Simulation summary

LDA predicts that Nb5VMo2 (C2) (remark: doubtful: it includes the strain energy of another functional's geometry) has an enthalpy of mixing ΔH_mix from the Immm end members V3Mo and Nb3Mo of 26.18 meV atom⁻¹.